WNb2 [P-3m1, #164] by PET-OMat-S (machine-learned potential) → lowest optical phonon at the zone centre (negative if imaginary) 133.0 cm⁻¹
rock salt indium monoarsenide, (111) biaxial strain, ε∥ = +1.6%, ε⊥ = 0 by DFT-LDA → lowest optical phonon at the zone centre (negative if imaginary) 113.7 cm⁻¹
Pb2FeH6 [Fm-3m, #225] by GGA-PBE → lowest optical phonon at the zone centre (negative if imaginary) 66.02 cm⁻¹
Ge5Si [P3m1] by GGA-PBEsol → lowest optical phonon at the zone centre (negative if imaginary) 54.90 cm⁻¹
wurtzite copper monoiodide, ε = +1.6% along [0001], all other strain components zero by GGA-PBE → lowest optical phonon at the zone centre (negative if imaginary) 41.73 cm⁻¹
Mg2CuCd [Fm-3m, #225] by DFT-LDA → lowest optical phonon at the zone centre (negative if imaginary) 84.72 cm⁻¹
WSeTe, atomically thin sheet by DFT-LDA → lowest optical phonon at the zone centre (negative if imaginary) 142.1 cm⁻¹
Al4PAs2Sb [Pmm2, #25], +1% (001) biaxial strain by GGA-PBEsol → lowest optical phonon at the zone centre (negative if imaginary) 66.60 cm⁻¹
In4PAs3 [P-43m], -0.8% uniaxial strain along [111] by GFN1-xTB (tight binding) → lowest optical phonon at the zone centre (negative if imaginary) 15.99 cm⁻¹
CuO (copper monoxide), atomically thin sheet by GGA-PBE → lowest optical phonon at the zone centre (negative if imaginary) 121.4 cm⁻¹
4H-Ge [P63/mmc] by DFT-LDA → lowest optical phonon at the zone centre (negative if imaginary) 47.79 cm⁻¹
Sn2GeSi [P-4m2, #115], P = 6 GPa by PET-MAD-S 1.6 (machine-learned potential) → lowest optical phonon at the zone centre (negative if imaginary) 35.27 cm⁻¹
TaMnCoAl [F-43m, #216] by WC → lowest optical phonon at the zone centre (negative if imaginary) 198.1 cm⁻¹
K2CdZnBi2 [P-6m2] by WC → lowest optical phonon at the zone centre (negative if imaginary) -41.46 cm⁻¹
Al3InP4 [P-43m, #215] by SevenNet-l3i5 (machine-learned potential) → lowest optical phonon at the zone centre (negative if imaginary) 100.8 cm⁻¹
α-lithium aluminium oxide, uniaxial strain ∥ [0001]: -1% by r²SCAN → lowest optical phonon at the zone centre (negative if imaginary) 270.0 cm⁻¹, mean electronic relative permittivity 2.914
SnSi7C8 [Pm, #6], +4.5% [010]/[001] shear strain by GGA-PBE → lowest optical phonon at the zone centre (negative if imaginary) 120.4 cm⁻¹, mean electronic relative permittivity 7.545, long-wavelength refractive index (mean over directions) 2.747
zinc-blende InSb [F-43m], +3% biaxial strain in the (001) plane by GGA-PBEsol (remark: doubtful: differences from other cells or methods may come from unequal k-meshes, smearings or other settings) → lowest optical phonon at the zone centre (negative if imaginary) 165.8 cm⁻¹
open-framework elemental silicon (Si24) [Cmcm, #63] by Tersoff (force field) → lowest optical phonon at the zone centre (negative if imaginary) 60.58 cm⁻¹
wurtzite CdTe [P63mc] by GGA-PBE → lowest optical phonon at the zone centre (negative if imaginary) 28.39 cm⁻¹
GaB3N3P [Pmm2, #25] by PET-OMat-S+D3(BJ) (machine-learned potential) → lowest optical phonon at the zone centre (negative if imaginary) -41.63 cm⁻¹
C2Si3 [R-3m, #166] by PET-OMat-S (machine-learned potential) → lowest optical phonon at the zone centre (negative if imaginary) -54.98 cm⁻¹
RuNiSi4 [P4/mmm, #123] by PET-OMat-S (machine-learned potential) → lowest optical phonon at the zone centre (negative if imaginary) 125.9 cm⁻¹
SrCaCo2O4 [I4/mmm, #139] by SevenNet-0 (machine-learned potential) → lowest optical phonon at the zone centre (negative if imaginary) -151.5 cm⁻¹